r²SCAN gives O_i near the a-Al2O3/a-InGa3Zn2O8 interface (d = 1.6 Å from interface 2 into a-InGa3Zn2O8, bonding: 1 O (q = +2), 2 Ga + 1 Zn (q = -2), EF = VBM of a-InGa3Zn2O8, reference: molecular O2) (remark: one site in one model; includes a wider rearrangement of the stack; not checked against measurements) an E_form(q = -1) of 1.80 eV and an E_form(q = -2) of 2.32 eV.

r²SCAN predicts that the Σ37 (610)[001] symmetric tilt grain boundary in diamond-cubic Ge (remark: not checked against measurements; may depend on the cell's size) has a grain boundary energy of 0.606 J/m2 and a V_exc/A of 0.20 Å.

transition-state theory on rev-vdW-DF2//r2SCAN+rVV10 predicts that the reaction N-H* + Hf(MeCp)2Me2 → N-Hf(MeCp)2Me* + CH4 (Hf(MeCp)2Me2 = dimethylbis(methylcyclopentadienyl)hafnium) at a full inhibitor layer of acetylacetone (enol) (bound by Hacac + NH2* → C5H7O2* + NH3; 3.4 per nm²) on amorphous Si3N4 surface with 4.3 NH2 nm⁻² and 4.3 NH nm⁻² (1.16 nm² supercell, gas pressure 10 Pa) (remark: not checked against measurements; from a constrained structure, not a true saddle; its edge-sharing tetrahedra may be unusually reactive; one patch of a glass that a learned potential made; the slab has a lower form; with estimated vibrations) has a common logarithm of the forward reaction rate coefficient (per second, from the adsorbed state) at 250 °C of -70.7.

r²SCAN predicts that a complex of a boron-for-gallium substitution and a fluorine-for-nitrogen substitution in wurtzite gallium(III) nitride (space group P63mc, no. 186) (in the q = +2 charge state) (remark: such values missed their lab check, which had only other elements) has an initial-state chemical shift of the Ga 2p binding energy with respect to the defect-free host, averaged over 3 atoms located 2.8 Å from the center of the defect of 1.36 eV, an initial-state chemical shift of the gallium 2p binding energy for one atom 2.9 Å from the centre of the defect, referenced to the perfect lattice of 1.06 eV, an initial-state chemical shift of the Ga 2p binding energy with respect to the defect-free host, averaged over 2 atoms located 3.7 Å from the center of the defect of 0.73 eV and an initial-state chemical shift of the Ga 2p binding energy with respect to the defect-free host, averaged over 2 atoms located 3.9 Å from the center of the defect of 0.80 eV.

r2SCAN+rVV10 gives HCl adsorbate on a fluorinated α-Al2O3(0001) slab, 15.3 bridging F atoms/nm² (molecular adsorbate, areal density 0.73 nm⁻²) a sum of the net atomic Bader charges over the adsorbate of 0.01 e and a shift in the local vacuum level above the surface upon adsorption of 0.31 eV.

CCSD(T)//ωB97X-D3(BJ) gives cleavage of the Rh(PH3)–CO bond in gas-phase Rh(CO)(PH3) (remark: not checked against measurements) a dissociation energy at 0 K of 1.76 eV.

harmonic transition-state theory on optB88-vdW//rev-vdW-DF2 gives the reaction CHCHCHCO* → CHCHCHC* + O* on Cu(111) (remark: the same calculation in rev-vdW-DF2 missed its lab check on barriers) a log10 kf(200 °C) in s⁻¹ of -2.8, a log10 kf(300 °C) in s⁻¹ of -0.1, a log10 kf(400 °C) in s⁻¹ of 1.9 and a common logarithm of the rate constant of the back reaction in s⁻¹ per site, at 300 °C and unit coverages of 5.9.

PBE0-D3(BJ)//ωB97X-D3(BJ) gives the gas-phase dissociative ionization e⁻ + Si2H6 → Si2H5 + H⁺ + 2 e⁻ (remark: not checked against measurements) a thermochemical onset at 0 K of 17.22 eV.

transition-state theory on optB88-vdW//r2SCAN+rVV10 gives tetrakis(dimethylamido)hafnium adsorbed on a full inhibitor layer of butanethiol (bound by BuSH → C4H9S* + ½ H2; 5.7 per nm²), less one molecule per cell, on bare Ru(0001) (1.57 nm² cell, gas at 10 Pa) (remark: not checked against measurements; with estimated vibrations) a lg θeq for molecular adsorption at 250 °C, with no reactions considered of -7.1.

scalar-relativistic LDA predicts that an isolated pair of neutral Y and La atoms (lowest electronic state found, relative to the separate atoms) (remark: not checked against measurements) has a V(r = 0.8 Å) of 614.1 eV, a V(r = 0.9 Å) of 392.6 eV, a V(r = 1 Å) of 259.6 eV, a V(r = 1.1 Å) of 174.2 eV, a V(r = 1.2 Å) of 116.8 eV and a V(r = 1.3 Å) of 78.85 eV.

spin-polarized r2SCAN+rVV10 on geometries relaxed without spin predicts that the TiN/o-Hf0.5Zr0.5O2/TiN stack in short circuit ((001)-oriented Pca2_1 film, Ti-terminated (111) electrodes) (d = 10 cation planes, ordered cation sublattice, B1-phase TiN strained to be commensurate with the film, one domain, abrupt junctions, P referred to the cubic fluorite parent phase) (remark: the same calculation in HSE06 missed its lab check; the film became distorted at an interface) has an electron Schottky barrier height with polarization pointing away from the interface of 0.78 eV, an n-type SBH (polarization into the interface) of 0.48 eV, a Schottky barrier for holes ΦBp (P away from the contact) of 3.80 eV and a hole barrier Φh at the interface with positive bound polarization charge of 4.11 eV.

r²SCAN predicts that interstitial H near the interface of SiO2 on Si0.75Ge0.25(110) strained to Si (0.1 Å into the Si0.75Ge0.25 from interface 2, bonded to 2 Si at charge +1, bonded to 1 Si at charge -1) (remark: one site in one model; its depth differs with its charge; the same calculation in HSE06 missed its lab check) has an energy of the +1/-1 transition level relative to the valence-band edge of Si0.75Ge0.25 of 0.22 eV.

r2SCAN+rVV10 predicts that the reaction O-H* + SiMe3Cl + MeNH2 → O-SiMe3* + MeNH2·HCl (first ligand exchange) on hydroxylated α-cristobalite SiO2(101) with 4.9 single silanols per nm² (in-plane supercell area 1.63 nm²) has a ZPE correction to the activation barrier, relative to the adsorbed state of 0.02 eV, a ZPE correction to the transition state energy, referenced to the separated reactants of 0.06 eV, a zero-point correction to the co-adsorption energy of both molecules before reaction of 0.04 eV and a zero-point energy correction to the reaction energy from the separated reactants to the separated products of -0.06 eV.

r²SCAN predicts that an In atom (bonded to 5 O; 3.27 Å from the defect) at interstitial H (charge +1; as a hydroxyl; nearest metals Zn at 2.5 Å, In at 2.6 Å, Ga at 2.6 Å, In at 2.7 Å and In at 3.0 Å) in amorphous In-Ga-Zn oxide (In:Ga:Zn = 4:1:1) (remark: such values missed their lab check, which had only other elements; a learned potential made the glass) has a ¹¹⁵In quadrupole coupling C_Q (eQV_zz/h) of 312 MHz and an electric field gradient asymmetry parameter of 0.46.

HSE06 gives a lithium-for-magnesium substitution in rutile magnesium fluoride (space group P42/mnm, no. 136) (remark: not checked against measurements) an emission linewidth at 300 K for electron capture by the 0 charge state of 0.81 eV.

r2SCAN on r2SCAN+rVV10 geometries gives a surface Ti atom (bonded to H and 5 N; 0.1 Å below the adsorbate-free surface's top heavy atom; one of 2 alike) beside intact adsorbed SiH3(NiPr2) on pristine TiN (100) facet (surface coverage 0.86 nm⁻²) a Q_Bader of Ti (ground state) of 1.82 e and a final-state partial charge on Ti from Bader analysis, including the charge of the core hole of 1.44 e.

ωB97X-D3(BJ) gives gaseous PO(OH)2 (name: dihydroxooxophosphorus) a net Hirshfeld charge on the P atom of 0.43 e, a Hirshfeld charge of the monatomic O ligand on the P center of -0.39 e, a charge on each hydroxyl ligand (Hirshfeld) of -0.02 e, a Hirshfeld atomic spin population of phosphorus of 0.58, a Hirshfeld spin population on the terminal O atom bonded to the central P of 0.20 and a Hirshfeld spin population on each OH ligand of 0.11.

PBEsol gives anatase TiO2 with 1 Ti replaced by Sn in a supercell of 8 formula units (P-42m phase under 0% (001) epitaxial strain, crystallographic axes of ideal anatase chosen so that a ≤ b) (remark: the same calculation in PBEsol on the r2SCAN+rVV10 structure missed its lab check) an aa component of the electronic dielectric tensor of 6.38, an optical dielectric constant along the b axis of 6.38 and a c-axis electronic dielectric constant of 5.94.

ωB97M-V//ωB97X-D3(BJ) gives the gas-phase dissociative ionization e⁻ + CuHF → CuH + F⁺ + 2 e⁻ (remark: not checked against measurements) a thermochemical onset at 0 K of 20.77 eV.

LAK with a full core hole on r2SCAN geometries predicts that an O atom (neighbours Ga at 1.84 Å (which has 5 O), Zn at 2.05 Å (6 O), In at 2.09 Å (5 O)) in InGaZnO4 in the amorphous state (non-defective cell, melt-quench realization 2, spectrum broadened by 1 eV, photon energies calibrated using the experimental ZnO peak) (remark: such values missed their lab check; a learned potential made the glass) has an oxygen K-edge XAS onset (0.25 Mb cross-section threshold) of 531.56 eV, a center of mass of the O K-edge XAS spectrum between 528 and 548 eV of 538.60 eV, an energy of the 1st of 3 peaks in the oxygen K-edge X-ray absorption spectrum of 534.5 eV, an energy of the 2nd of 3 maxima in the oxygen K-edge X-ray absorption spectrum of 540.5 eV and an energy position of peak 3 of 3 in the O K-edge absorption spectrum of 542.9 eV.

LDA predicts that Pca2₁ Hf0.5Zr0.5O2 with Al on 3.12% and Ta on 3.12% of the cation sites (no applied stress, Hf15Zr15AlTaO64 quasirandom supercell (one configuration), homogeneous reversal via polar-spacer layer interchange) (remark: the same calculation in r2SCAN+rVV10 missed its lab check; another path to the same state is lower; real films switch at far lower fields) has an ideal coercive field from the steepest point of the switching energy profile, forward of 17.5 MV/cm and an intrinsic Ec from the steepest slope of the path (backward) of 18.3 MV/cm.

r²SCAN gives an O atom (neighbours Ga at 1.82 Å (which has 4 O), Ga at 1.91 Å (5 O), Ga at 1.93 Å (5 O); 2.64 Å from the defect) at an O vacancy (charge +2; the missing O was bonded to 3 Ga; nearest metals Ga at 2.6 Å, Ga at 2.8 Å, Ga at 2.8 Å, Ga at 3.0 Å and Ga at 3.2 Å) in amorphous Ga2O3 (remark: not checked against measurements; a learned potential made the glass; without the cell's charged background, about 0.2 eV higher per unit of positive charge; with the core hole its sign may differ) an initial-state contribution to the O 1s binding energy shift from the average over O atoms in the defect-free film of 0.38 eV and an initial-state O 1s core-level binding energy shift relative to the same atom in the defect-free structure of 0.39 eV.

r2SCAN+rVV10 gives wurtzite AlN with Mg on 8.33% of the cation sites and Ti on 8.33% of the cation sites ((0001) film at +2% biaxial strain, one quasi-random Al40Mg4Ti4N48 cell, single domain) a clamped-ion piezoelectric stress constant e33 of -0.36 C/m², an internal-relaxation part of the piezoelectric stress coefficient e33 of 2.73 C/m² and an elastic constant C33 without internal-strain relaxation of 398 GPa.

optB88-vdW//rev-vdW-DF2 predicts that the reaction MoO2(acac)2(g) + 2 O2(g) → Mo(s) + 10 CO(g) + 7 H2(g) (acac: acetylacetonate) (remark: this method missed its lab check, putting depositions too far uphill) has a reaction energy without zero-point or thermal corrections of 7.14 eV, a ΔG_rxn (200 °C, each gas at 1 bar) of -4.39 eV, a ΔG_rxn (300 °C, each gas at 1 bar) of -6.38 eV and a ΔG_rxn (400 °C, each gas at 1 bar) of -8.38 eV.